Simulation summary

At the PBEsol on r2SCAN+rVV10 geometries level, rutile TiO₂ with 2 Ti replaced by Al and 1 oxygen vacancy in a supercell of 8 formula units (most energetically favorable configuration examined, (001) film with -2% biaxial misfit strain, symmetry Cm, ideal rutile parent-cell axes a ≤ b) (remark: not checked against measurements) shows an average a-axis dynamical effective charge of aluminum of 3.45 e, an average Al Born charge Z* parallel to b of 3.45 e, a mean Al Born charge Z* parallel to the c axis of 3.48 e, an average a-axis dynamical effective charge of titanium of 5.38 e, an average Ti Born charge Z* parallel to b of 5.38 e and a mean Ti Born charge Z* parallel to the c axis of 6.38 e.